1. cubic BaZrO3 (space group Pm-3m), Sc substituting for Ba, 1 in 8: HSE (remark: doubtful) net spin moment of the cell 1 μB
2. rhombohedral O6 Sn1 Sr4 (space group R-3c), Bi-on-Sn substitution (BiSn), 1-in-4 replacement: r²SCAN+rVV10 net spin moment of the cell 1 μB, largest spin moment on one atom 0.146 μB
3. tetragonal SrHfO3 (space group I4/mcm), Rh substituting for Sr, 1 in 6: SOGGA net spin moment of the cell 3.002 μB, largest spin moment on one atom 2.228 μB
4. 2H-molybdenum ditelluride (space group P6<sub>3</sub>/mmc), Ge-on-Mo substitution (GeMo), 1-in-8 replacement: rev-vdW-DF2 (remark: doubtful: the moment doesn't fit the electron count, so bands are partly filled on this k-mesh) net spin moment of the cell 0.731 μB, largest spin moment on one atom 0.180 μB
5. Mg6NiO8 (space group Fm-3m), neutral O vacancy (6-fold site), 60-atom cell: PBEsol+SOC net spin moment of the cell 1.998 μB, largest spin moment on one atom 0.353 μB, largest orbital moment on one atom, in size 0.024 μB
6. hexagonal Ga1 La3 Mn1 S7 (space group P6<sub>3</sub>), P-on-S substitution (PS) (site 1 of 3), 1-in-14 replacement: GGA-PBEsol (remark: not the ground state; doubtful: the moment doesn't fit the electron count, so bands are partly filled on this k-mesh) net spin moment of the cell 8.5 μB, largest spin moment on one atom 3.719 μB
7. orthorhombic Co1 O4 U1 (space group Imma), Cr-on-Co substitution (CrCo), 1-in-4 replacement: LDA+U net spin moment of the cell 13 μB, largest spin moment on one atom 2.401 μB
8. hexagonal Mo2 S8 Ta1 Ti1 (space group P-6m2), Re-on-Mo substitution (ReMo), 1-in-6 replacement: HSE (remark: doubtful) net spin moment of the cell 2.21 μB
9. tetragonal Cr1 K3 O8 (space group I-42m), Cs-on-K substitution (CsK) (12-fold site), 1-in-6 replacement: r²SCAN+rVV10 net spin moment of the cell 2 μB, largest spin moment on one atom 1.114 μB
10. 8H-zinc sulfide, Ir-on-Zn substitution (IrZn) (site 4 of 4), 1-in-24 replacement: r²SCAN+D3(BJ) net spin moment of the cell 3 μB, largest spin moment on one atom 1.523 μB
11. half-Heusler TiPtGe, Na-on-Pt substitution (NaPt), 1-in-8 replacement: GGA-PBEsol (remark: doubtful) net spin moment of the cell 0.401 μB, largest spin moment on one atom 0.046 μB
12. orthorhombic NaCN<sub>4</sub>H<sub>3</sub>O (space group Pmma), B-on-C substitution (BC), 1-in-4 replacement: r²SCAN+D3(BJ) net spin moment of the cell 1 μB, largest spin moment on one atom 0.149 μB